{"compound": "aminated (001)-oriented monoclinic HfO2 with surface densities of 3.8 nm⁻² for bridging NH2 and 3.8 nm⁻² for bridging OH", "system": "surface Hf atom (bonded to 5 O and N, and to Cl of the adsorbate; 1.2 Å below the adsorbate-free surface's top heavy atom) beside reacted Cl2 (split into Cl (on Hf) and Cl (on N)), coverage 0.95 × 10¹⁴ cm⁻²", "method": "HSE06 ΔSCF on r2SCAN+rVV10 geometries", "remark": "its lab check passed, but had no case like this; the surface is metastable, as it has a lower form; other products may be lower; less sure for a transition metal in a compound", "hafnium 4f7/2 core-electron binding energy shift (ΔCEBE) from the same level in the substrate [eV]": 0.18}
{"compound": "amorphous SiO2 slab with 2.1 –OSiMe3/nm² and 2.1 OH/nm² on its surface", "system": "Hf atom (bonded to 4 Cl, and to 2 O of the surface) of intact adsorbed HfCl4, coverage 0.69 × 10¹⁴ cm⁻²", "method": "PBEsol ΔSCF on r2SCAN+rVV10 geometries", "remark": "not checked against measurements; one small patch, and a learned potential made the glass; the surface is metastable, as it has a lower form; less sure for a transition metal in a compound", "Hf 4f7/2 core-level shift with respect to Hf bound to 4 Cl atoms in gaseous HfCl4 [eV]": -2.19}